Computed values

[PET-OMat-S+D3(BJ) (machine-learned potential)] chalcopyrite cadmium germanium arsenide, Cd-site Sn, substitution level 1/8: substitutional energy = 0.7 eV